Crystal & Case & Functional & Remark & Quadrupole coupling C_Q of ⁷¹Ga [MHz] \\
\hline
amorphous InGaZnO4 (cooled at 270 K/ps) & Ga atom (bonded to 4 O; 2.78 Å from the defect) at interstitial H (charge -1; as H on metal; nearest metals Ga at 1.6 Å, Ga at 2.2 Å, In at 2.2 Å, Ga at 2.8 Å and Zn at 3.0 Å) & LAK on r²SCAN geometries & such values missed their lab check; a learned potential made the glass; usually not the lowest form at this charge; the sign means little, as η is near 1 & -14.1 \\